1. tetragonal CaIn2Po4 [No. 97]: PET-MAD-S 1.6 (machine-learned potential) softest optical mode frequency at q = 0 (negative if unstable) 20.00 cm⁻¹
2. CdI2-type HfSe2, -1.5% uniaxial strain along [0001]: optB88-vdW calculated bandgap 0.41 eV [experimental value: unstrained HfSe2 (P-3m1): band gap = 1.1 eV]
3. tetragonal Hf5Fe4Ge [No. 123]: LDA softest optical mode frequency at q = 0 (negative if unstable) 20.49 cm⁻¹
4. hexagonal ordered Ga0.5Al0.5S [No. 187]: PET-OMAD-S+D3(BJ) (machine-learned potential) C44 14.99 GPa, ν_H 0.247
5. tetragonal USn [No. 141]: PBEsol N(E) within ~0.2 eV of E_F 2.267 states/eV per atom, Fermi velocity averaged over the Fermi surface 1.626 10⁵ m/s, spin polarisation near the Fermi level 57.44 %, maximum atom-resolved spin moment 2.068 μB, E − E(P4/mmm) -3.54 meV/atom
6. chalcopyrite ZnSiP2 [I-42d], -1.6% biaxial strain in the (110) plane: PBEsol cell volume per atom 18.3 Å^3/atom
7. tetragonal Sc3MoCo4 [No. 123]: PBEsol+DMFT highest instantaneous on-site magnetic moment of the d electrons 1.836 μB
8. 1T-SiTe2 [P-3m1]: LDA E_f 0.02 eV atom⁻¹
9. rhombohedral Sn2PSe2 [No. 166], +1.6% uniaxial strain along [11-20]: r2SCAN+D3(BJ) cell volume per atom 24.4 Å^3/atom
10. V2Ir3Zn [P4/mmm], at 3 GPa: r2SCAN N(E) within ~0.2 eV of E_F 0.846 states/eV per atom
11. Sr2Bi2O7 [Imma]: SevenNet-0 (machine-learned potential) E_f -1.75 eV atom⁻¹
12. trigonal W2Mo2SeTe7 [No. 156], +2% uniaxial strain along [1-100], other dimensions held: LDA (remark: doubtful: the gap is so narrow that the bands may be inverted) hole effective mass (harmonic mean over directions) 1.365 m₀
13. tetragonal BaMnNiAs2 [No. 119], spins 120° spiral: PBEsol (remark: doubtful) E − E(FM start) 20.83 meV per Mn atom
14. tetragonal ScHgIn2 [No. 123]: MACE-MPA-0 (machine-learned potential) (remark: without LO-TO splitting) maximum zone-center phonon frequency (no LO-TO splitting) 173 cm⁻¹
15. monoclinic Sc2CoSnGe [No. 12]: LDA calculated bandgap 0.00 eV
16. tetragonal CdCrSi4O10 [No. 130]: PBEsol cell volume per atom 12.7 Å^3/atom